First-principles data

crystal	case	method	remark	result
Si0.5Ge0.5 (100) (2x1, H termination, 1 H/dimer atom)	reaction Si-H* + TiCl4 → Si-TiCl3* + HCl (ligand exchange on a hydrogen-ended surface), 1.22 nm² surface cell	HSE06-D3(BJ)//r2SCAN+rVV10 with a ωB97M-V cluster correction	not checked against measurements; one random arrangement of the alloy	barrier height referenced to the adsorbed state 1.66 eV; saddle-point energy relative to the separated reactants 1.09 eV; reverse barrier from the adsorbed products 0.50 eV; overall energy barrier including desorption (largest rise from any state to a later one) 1.66 eV
pristine (100) surface of TiN	reaction Mo(C6H6)2 → C12H11Mo* + H* (by C-H scission, on the surface's metal atoms) at a full inhibitor layer of acetic acid (bound by AcOH → C2H3O2* + ½ H2; 5.6 per nm²), 1.78 nm² supercell	optB88-vdW//r2SCAN+rVV10	not checked against measurements; from a constrained structure, not a true saddle	surface reaction barrier starting from the adsorbed state 4.58 eV
p(2×2) asymmetric-dimer reconstruction of bare Si(100)	etch step CH3Cl(g) → CH3 (on 1 Si) + Cl (on 1 Si) (CH3Cl breaking its C-Cl bond), 1.18 nm² surface cell	RPBE//r2SCAN+rVV10	not checked against measurements	E(TS) − E(adsorbed state) 0.20 eV; transition-state energy vs. reactants at infinite separation 0.20 eV; E_b,rev 2.75 eV
α-cristobalite SiO2(101) with 4.9 single silanols per nm²	reaction Y-O-H* + Hf(NMe2)4 → Y-O-Hf(NMe2)3* + HNMe2 (next cycle's ligand exchange; following O-H* + YCp3 → O-Y(C5H5)2* + CpH and then O-Y(C5H5)2* + H2O → O-Y(C5H5)(OH)* + CpH and then O-Y(C5H5)(OH)* + H2O → O-Y(OH)2* + CpH; the grafted Y is bonded to three O and one OH of the surface), 1.63 nm² cell	RPBE//r2SCAN+rVV10	r2SCAN+rVV10 missed its lab check on barriers; a barrierless path may exist; a lower path may exist; a surface group had already gained or lost an atom, unlike in the equation; the reference surface relaxed to a lower form; the starting fragment isn't quite the equation's	barrier height referenced to the adsorbed state 0.27 eV; saddle-point energy relative to the separated reactants 0.32 eV; reverse barrier from the adsorbed products 0.76 eV
amorphous Al2O3 with 7.2 OH/nm²	reaction C4H7O2* + H* → nPrCOOH at a full inhibitor layer of butanoic acid (bound by nPrCOOH + OH* → C4H7O2* + H2O; 4.5 per nm²), 1.11 nm² supercell	HSE06-D3(BJ)//r2SCAN+rVV10	r2SCAN+rVV10 missed its lab check on layers' densities and losses; one patch of a glass that a learned potential made; the slab has a lower form	activation barrier 1.28 eV; ΔE_r (products adsorbed on the surface) 0.99 eV
hydroxylated m-ZrO2(-111) surface (4.5 bridging OH/nm²)	reaction C6H6N* + H* → aniline at a full inhibitor layer of aniline (bound by aniline + OH* → C6H6N* + H2O; 2.3 per nm²), 1.33 nm² supercell	rev-vdW-DF2//r2SCAN+rVV10	r2SCAN+rVV10 missed its lab check on layers' densities and losses	activation barrier 0.27 eV; ΔE_r (products adsorbed on the surface) -0.18 eV; ΔE_rxn to the separated products 1.35 eV; by-product desorption energy 1.53 eV
a-Si3N4 surface bearing 4.3 NH2 groups and 4.3 NH groups per nm²	reaction N-H* + TiI4 → N-TiI3* + HI, 1.16 nm² supercell	optB88-vdW//r2SCAN+rVV10	r2SCAN+rVV10 missed its lab check on barriers; its edge-sharing tetrahedra may be unusually reactive; one patch of a glass that a learned potential made; the slab has a lower form	surface reaction barrier starting from the adsorbed state 0.50 eV; E_TS − E(separated reactants) -0.83 eV; largest barrier from a minimum on the path itself 0.77 eV
N-adatom-decorated GaN(0001)-(2×2) covered with H apart from the reacting site	reaction CH3* + H* → CH4(g) (recombinative desorption) at an adatom and the nearest rest atom (N-CH3 and Ga-H), 1.05 nm² surface cell	rev-vdW-DF2//r2SCAN+rVV10	r2SCAN+rVV10 missed its lab check on barriers; a spin crossing wasn't calculated; its electronic state is in doubt	activation energy 3.84 eV; reverse barrier from the adsorbed products 2.28 eV
clean Cu(111)	reaction Mo(cht)(CO)3 → C10H7MoO3* + H* (by C-H scission; Mo(cht)(CO)3 = tricarbonyl(cycloheptatriene)molybdenum), 0.88 nm² supercell	r2SCAN+rVV10	this method missed its lab check on barriers; crowded by its periodic images; the adsorbed molecule has a nearly broken bond	surface reaction barrier starting from the adsorbed state 0.68 eV
amorphous InGaZnO4 with 6.9 OH/nm²	reaction O-H* + O-MoO2Cl* → (O)2MoO2* + HCl (later ligand exchange; following O-H* + MoO2Cl2 → O-MoO2Cl* + HCl; the grafted Mo is bonded to one O and one OH of the surface), 1.16 nm² surface cell	HSE06-D3(BJ)//r2SCAN+rVV10	r2SCAN+rVV10 missed its lab check on barriers; one patch of a glass that a learned potential made	activation energy 0.59 eV; reverse barrier from the adsorbed products 0.13 eV; overall energy barrier including desorption (largest rise from any state to a later one) 0.95 eV
clean germanium (001) surface with a 2×1 reconstruction	reaction Ge2H6(g) → Ge2H5* + H* (dissociative adsorption) at neighbouring atoms of two dimers in one row (bare Ge and bare Ge), 2.56 nm² surface cell	r2SCAN+rVV10	this method missed its lab check on barriers	barrier height referenced to the adsorbed state 0.46 eV; saddle-point energy relative to the separated reactants -0.16 eV; energy barrier of the reverse step 1.55 eV; ΔE‡_overall, largest rise from any state to a subsequent one 0.46 eV
a-Si2N2O	reaction Si-N + NH3 → Si-NH2 + H-N of one molecule with one Si-N bond, one bond chosen as representative, 1.75 Å long, coordination 4 N at the attacked Si and 3 Si at the leaving N, angles to the bond at that N 90° and 151°	r2SCAN+rVV10	barely checked against measurements; a learned potential made the glass; other bonds change too; probably about 0.2 eV too low, to judge by coupled cluster on molecules; the highest of 2 saddles; includes the molecule's move from another atom, where it may react more easily; leaves out any barrier to the bond's final parting	activation energy relative to the molecule's lowest-energy state next to the bond 2.47 eV
clean W(110)	reaction C4H11OSi* + H2O → SiMe3(OMe) + OH* at a full inhibitor layer of methoxytrimethylsilane (bound by SiMe3(OMe) → SiC4H11O* + ½ H2; 2.7 per nm²), 1.48 nm² supercell	optB88-vdW//r2SCAN+rVV10	r2SCAN+rVV10 missed its lab check on layers' densities and losses; some of the layer's molecules broke further as it was packed	surface reaction barrier starting from the adsorbed state 0.56 eV; E_TS − E(separated reactants) 0.21 eV; reaction energy from the separated reactants to the adsorbed products -0.99 eV; reaction energy including product desorption, relative to the separated reactants -0.42 eV; by-product desorption energy 0.57 eV
H-covered (11-20) surface of 4H-SiC	reaction SiH3(g) + H* → SiH4(g) (abstraction by a radical) at a surface Si atom, 1.07 nm² surface cell	rev-vdW-DF2//r2SCAN+rVV10	r2SCAN+rVV10 missed its lab check on barriers; a barrierless path may exist	barrier height referenced to the adsorbed state 0.11 eV; saddle-point energy relative to the separated reactants -0.10 eV; reverse barrier from the adsorbed products 0.21 eV; overall energy barrier including desorption (largest rise from any state to a later one) 0.18 eV
bare amorphous HfO2	etch step CH3Cl(g) → CH3 (on 1 O) + Cl (on 1 Hf) (CH3Cl breaking its C-Cl bond), 1.19 nm² cell	rev-vdW-DF2//r2SCAN+rVV10	not checked against measurements; one patch of a glass that a learned potential made	E(TS) − E(adsorbed state) 1.29 eV; transition-state energy vs. reactants at infinite separation 0.36 eV; E_b,rev 1.87 eV
amorphous MoO3 surface bearing 4.1 OH groups per square nanometer, a model of the native oxide on Mo metal	reaction OH* + BuSH → SBu* + H2O (BuSH = butanethiol), 1.46 nm² supercell	rev-vdW-DF2//r2SCAN+rVV10	r2SCAN+rVV10 missed its lab check on barriers; one patch of a glass that a learned potential made	surface reaction barrier starting from the adsorbed state 0.85 eV; E_TS − E(separated reactants) 0.03 eV
Mo(110) with 3.6 Br per nm² on its terrace	etch step *MoBr2 + *Br → MoBr3(g) (the Mo is an adatom, and takes Br from the terrace), 1.12 nm² cell	r2SCAN+rVV10	not checked against measurements; a higher saddle may lie on the way; a lower path may exist; other bonds change too	activation energy 0.82 eV; reverse barrier from the adsorbed products 0.41 eV
amorphous Ta2O5 with 4.7 OH/nm²	reaction O-H* + Ru(acac)2(CO)2 → O-Ru(acac)(CO)2* + Hacac (Ru(acac)2(CO)2 = bis(acetylacetonato)dicarbonylruthenium), 1.27 nm² supercell	rev-vdW-DF2//r2SCAN+rVV10	r2SCAN+rVV10 missed its lab check on barriers; crowded by its periodic images; one patch of a glass that a learned potential made; the saddle may be that of another motion; the slab has a lower form	surface reaction barrier starting from the adsorbed state 1.41 eV; E_TS − E(separated reactants) -0.08 eV
clean Ru(0001)	reaction Si(nPr)Cl3 → SiC3H7Cl* + Cl* + Cl* (in which further bonds part too; Si(nPr)Cl3 = trichloro(propyl)silane), 1.01 nm² supercell	optB88-vdW//r2SCAN+rVV10	r2SCAN+rVV10 missed its lab check on barriers	surface reaction barrier starting from the adsorbed state 0.45 eV; E_TS − E(separated reactants) -0.46 eV
amorphous TiO2 with 4.1 OH/nm²	reaction aniline → aniline* (which only swaps a proton with the surface), 1.46 nm² supercell	r2SCAN+rVV10	this method missed its lab check on barriers; one patch of a glass that a learned potential made; the saddle may be that of another motion; the step only swaps a proton, and leaves the molecule whole	surface reaction barrier starting from the adsorbed state 1.17 eV; E_TS − E(separated reactants) -0.13 eV
otherwise H-passivated Ge(110) surface	reaction Br* + H* → HBr(g) (recombinative desorption) at two bonded surface atoms (Ge-Br and Sn-H), 1.36 nm² surface cell	HSE06-D3(BJ)//r2SCAN+rVV10 with a CCSD(T) cluster correction	r2SCAN+rVV10 missed its lab check on barriers	activation energy 1.91 eV; reverse barrier from the adsorbed products 0.36 eV; overall energy barrier including desorption (largest rise from any state to a later one) 1.91 eV
clean (11-20) face of GaN	reaction In (adatom) + Ga (top layer) → In (top layer) + Ga (adatom) (an adatom's exchange into the top layer), 1.14 nm² surface cell	r2SCAN+rVV10	not checked against measurements; its electronic state is in doubt	activation energy 2.19 eV; energy barrier of the reverse step 0.90 eV
pristine tetragonal SrTiO3(001) with TiO2 termination	etch step NF3(g) → F (on 1 Ti) + NF2 (on 1 Ti), where the NF2 is held only through its F, with no bond from its N to the surface (NF3 breaking its N-F bond), 1.21 nm² surface cell	rev-vdW-DF2//r2SCAN+rVV10	not checked against measurements; its electronic state is in doubt	E(TS) − E(adsorbed state) 0.24 eV; transition-state energy vs. reactants at infinite separation -0.10 eV; max_(i<j) (E_j − E_i) along the reaction path 0.24 eV
unpassivated NiO(100) surface	etch step *Ni + *OH + HBr(g) → *Ni-Br + H2O(g) (HBr turning OH into H2O; once the site has reacted with 1 HBr), 1.38 nm² surface cell	RPBE//r2SCAN+rVV10	not checked against measurements; a barrierless path may exist; no Hubbard U	E(TS) − E(adsorbed state) 0.50 eV; transition-state energy vs. reactants at infinite separation 0.43 eV; reverse barrier from the adsorbed products 0.37 eV